DFT results

At the ωB97M-V//r²SCAN+rVV10 level, the reaction Hf* + F* + SiCl4(g) → HfCl* + SiFCl3(g) at a top Hf atom (originally bonded to already come out onto the surface, 6.3 Å from its site, and has 6 F) on fluorinated m-HfO₂(-111) with 18.3 F/nm² (for a reconstructed variant of the surface, lateral cell area 1.31 nm²) (remark: not checked against measurements; the surface has many rebuilt forms, and lower ones may exist; the surface is metastable, as it has a lower form) shows a reaction energy of the ligand uptake step of -0.32 eV.

At the HSE06-D3(BJ)//r²SCAN+rVV10 level, the reaction Al(acac)2* + F* + Sn(acac)2(g) → Al(acac)3* + SnF(acac)(g) at a top Al atom (originally bonded to 5 F) on α-AlF3(01-12) at its fivefold site (1.92 nm² cell) (remark: not checked against measurements; a state may be metastable) shows a reaction energy of the ligand uptake step of 1.07 eV.